Computed values

- LaIr4Sb12 in Im-3: r²SCAN+rVV10 volume 24.2 Å^3/atom
- Ac3Cu4Si4(001) surface in P-4m2: r²SCAN surface energy 1.19 J m⁻²
- CaZrSb2 in R-3m, compare: mixture: RPBE against the same mixture relaxed again RPBE formation energy with respect to the mixture of competing phases 5 meV per atom
- La2Mn3RhP4 in P-4m2: r²SCAN bulk modulus 78 GPa
- Ti13Se12S14 in P-3m1: r²SCAN+rVV10 bulk modulus 40 GPa
- PbV2O7 in P6_3/m: r²SCAN+U magnetization M 0.00 μB per atom
- Co3Al5O12(10-14) surface in R3, no spin: r²SCAN surface energy 1.89 J m⁻²
- InTh5Te4 in Pmma: optB88-vdW magnetization M 0.00 μB per atom
- Ca2PbSnSi2O10(100) surface in P2_1: r²SCAN (remark: perhaps lowered by a distortion) surface energy 1.01 J m⁻²
- Nd2Ge3O9 in P-1: r²SCAN separation ΔE between the top valence band and the next lower band at the hole band edge 0.36 eV, minimum VB1–VB2 splitting over states near the VBM 0.19 eV, depth of the highest opposite-spin valence state below the valence band maximum 0.00 eV
- HfSn2O6 in P4_2/mnm: r²SCAN r2SCAN high-frequency relative permittivity 4.14
- (XeF2)(TeF6) in R-3: r²SCAN+rVV10 formation enthalpy -1.75 eV/atom
- MnPtAu in Imm2: r²SCAN volume 15.8 Å^3/atom
- Ba23Sr6BeO30 in P1: PBE0 computed band gap Eg 4.32 eV
- Si12B13O24N13 in P-6: r²SCAN r2SCAN high-frequency relative permittivity 2.61
- CrTaN2 in P63/mmc: r²SCAN largest local moment 2.42 μ_B, net magnetization 0.00 T, spin polarization ratio at the Fermi energy (absolute value) 0.00 %, FM stabilisation energy against the most favourable competing order -33 meV per magnetic atom
- K8Li4Ba3Ni3As6S6 in Pmma: HSE computed direct band gap 1.43 eV
- NaBa3GaAs2Te2 in P2_1/c: r²SCAN+rVV10 magnetization M 0.00 μB per atom
- RbKMgSiTe2Se2 in Cmm2: r²SCAN+rVV10 volume 30.3 Å^3/atom
- BaLa5Sb6 in C2/m: r²SCAN formation enthalpy -1.43 eV/atom
- BiGaO4 in Cmmm: HSE computed band gap Eg 0.85 eV
- Zn2BeS3 in Cc, P(S) defect: the study of a defect (r²SCAN+rVV10, along one configuration coordinate) HR factor of the defect 9.3, acceptor emission bandwidth at RT 0.35 eV
- K6Au2HgO2 in Fd-3m: r²SCAN+rVV10 formation enthalpy -0.75 eV/atom
- Zr6Tc3Ni13Si7 in R3m: r²SCAN, from the Fermi surface directionally averaged Drude plasma energy 1.43 eV